{"compound": "strontium aluminum niobium oxide (Sr4AlNbO8)", "space_group": "P21/c", "method": "r²SCAN", "inverse volume compressibility [GPa]": 97.7}
{"compound": "Sr3Sb2Te2S4", "space_group": "R-3m", "method": "r²SCAN+rVV10", "inverse volume compressibility [GPa]": 37.9}
{"compound": "zinc silicide (ZnSi64)", "space_group": "P-43m", "method": "r²SCAN", "inverse volume compressibility [GPa]": 95.4}
{"compound": "Cs2Ca3(SO4)4", "space_group": "P21/c", "method": "r²SCAN", "inverse volume compressibility [GPa]": 31.3}
{"compound": "La-Cu compound La5Cu3", "space_group": "P4/mmm", "method": "r²SCAN", "inverse volume compressibility [GPa]": 40.3}
{"compound": "Y-Ga compound Y5Ga3", "space_group": "P63/mcm", "method": "r²SCAN", "inverse volume compressibility [GPa]": 59.7}
{"compound": "K2Cd(N3)4", "space_group": "C2/m", "method": "r²SCAN", "inverse volume compressibility [GPa]": 17.5}
{"compound": "Y-In-Sn compound Y5In2Sn", "space_group": "I4/mcm", "method": "r²SCAN", "inverse volume compressibility [GPa]": 56.3}
{"compound": "Mg3AsN", "space_group": "P4/mbm", "method": "r²SCAN", "inverse volume compressibility [GPa]": 93.9}
{"compound": "Lu2GeO5", "space_group": "C2/c", "method": "r²SCAN", "inverse volume compressibility [GPa]": 76.5}
{"compound": "Ca2CdAs2", "space_group": "Cmc21", "method": "r²SCAN+rVV10", "inverse volume compressibility [GPa]": 45.2}
{"compound": "KBiGeS4", "space_group": "P21/c", "method": "r²SCAN+rVV10", "inverse volume compressibility [GPa]": 22.0}
{"compound": "Cd2Os(CN)6", "space_group": "P-31m", "method": "r²SCAN", "inverse volume compressibility [GPa]": 64.5}
{"compound": "lanthanum scandium sulfide (La3ScS6)", "space_group": "R-3", "method": "r²SCAN+rVV10", "inverse volume compressibility [GPa]": 60.9}
{"compound": "YP3O9", "space_group": "P21/m", "method": "r²SCAN", "inverse volume compressibility [GPa]": 53.2}
{"compound": "BiBO3", "space_group": "P21/c", "method": "r²SCAN", "inverse volume compressibility [GPa]": 60.7}